Calculated properties

pristine Cu(111), O atom (bonded to C and Ti) of intact adsorbed Ti(OiPr)4, coverage = 0.67/nm2 | RPBE ΔSCF on r²SCAN+rVV10 geometries (remark: not checked against measurements; the hole is probably overscreened in this small cell; a charge-transfer final state, so the main line may lie higher) | core-level O 1s binding-energy shift (relative to O bonded to C and Ti in gaseous Ti(OiPr)4, after adding the adsorbate-free surface's work function): 0.69 eV
polar orthorhombic (Pca21) ZrO2 with Ba on 6.25% of the cation sites and W on 6.25% of the cation sites, stress-free, one quasi-random Zr28Ba2W2O64 cell, uniform polarization reversal through the tetragonal structure | HSE06 on r²SCAN+rVV10 geometries (remark: not checked against measurements; probably an upper bound; the tetragonal structure is distorted) | polarization reversal barrier: 3.7 meV per formula unit
H-free a-SiO_xC_y with 9 at.% C (cell composition Si₄₂C₁₀O₆₄), reaction Si-C + CH3OH → Si-OCH3 + H-C of one molecule with one Si-C bond, site: 1.97 Å Si–C bond selected for low product energy, Si coordinated by 3 O and 1 C, leaving C by 4 Si, angles to the bond 100°, 110° and 111° | r²SCAN on r²SCAN+rVV10 geometries (remark: not checked against measurements; the glass is a bond-switching model; other bonds change too) | reactant complex energy with respect to the isolated molecule and the empty glass: -0.31 eV
cleavage of the Si–O bond by aqueous H₂PO₄⁻ in the Si(OSiH₃)(OH)F-OSiH₃ cluster model of SiO₂, plus 3 explicit H2O, etchant conc. 1 M, proceeding associatively on a path other than the lowest found | ωB97M-V/SMD//B3LYP-D4 (remark: this method missed its lab check) | ΔG‡(25 °C, largest rise from reactants or any earlier minimum): 48.8 kJ/mol
amorphous indium gallium zinc oxide with an atomic ratio of In:Ga:Zn = 3:1:1, In atom (with a share of the trapped electrons; neighbours O at 2.17, 2.28, 2.36, 2.36 and 2.37 Å; nearest metal In at 2.85 Å; 2.47 Å from the defect) at interstitial H (charge -1; as a hydroxyl; nearest metals Zn at 2.3 Å, In at 2.5 Å, Zn at 2.5 Å, In at 2.7 Å and In at 3.0 Å) | r²SCAN ΔSCF (remark: not checked against measurements; a learned potential made the glass; metals trap two of the electrons, and in HSE06 such forms are almost never as stable as charge +1; without the cell's charged background, about 0.2 eV higher per unit of positive charge) | core-electron binding energy shift ΔCEBE of In 3d from the In mean in the defect-free film: 0.07 eV
stibnite (Sb₂S₃), Sn atom occupying a S lattice site, Wyckoff 4c, CN = 3 (Sb), d_avg = 2.75 Å | r²SCAN+rVV10 with HSE06 band edges | 0–0 transition energy for hole capture starting from charge state +1: 0.92 eV | lattice relaxation energy for hole capture by the +1 charge state: 0.50 eV | mean phonon energy Eph for capture of a hole by the +1 charge state: 14 meV | lower limit on the Huang–Rhys factor for hole capture by a center of charge +1: 36.7 | classical barrier for nonradiative hole capture in charge state +1: 0.09 eV | spectral width of the emission at T = 300 K (h⁺ capture, initial q = +1): 0.38 eV
a 3-atom Al cluster on bare TiC(100), lowest form found, unreacted with the surface | DFT-PBEsol (remark: the same calculation in r2SCAN+rVV10 missed its lab check) | cluster binding energy per atom vs. separated adatoms on the surface (positive = bound): 0.51 eV | energy required to detach a single atom from the cluster onto the bare surface as an isolated adatom: 1.07 eV | per-atom energy with the bulk metal as zero: 0.39 eV | Eb = (E_slab + n E_atom − E_cluster/slab)/n: 3.42 eV
splitting of the Ge-Ge bond by aqueous F⁻ in the GeH₂(GeH₃)-GeH₃ cluster representing germanium, 1 M etchant, +6 explicit H2O, direct reaction, no adduct formed | PBE0-D3(BJ)/SMD//B3LYP-D4 (remark: this method missed its lab check) | Gibbs energy change ΔG for forming the prereaction complex from the separated reactants at 25 °C: 21.4 kJ/mol | Gibbs energy of the first intermediate relative to the separated reactants, with the bond broken and a new group on the center, 25 °C: 135.0 kJ/mol | G_rel of intermediate 2 after bond scission and attachment of a new group to the center (25 °C, reference: separated reactants): 137.2 kJ/mol | free energy of the third activated complex (H transfer) relative to the sum of the individual reactant free energies at 25 °C: 149.3 kJ/mol | ΔG of the product complex vs. separated reactants (25 °C): 70.5 kJ/mol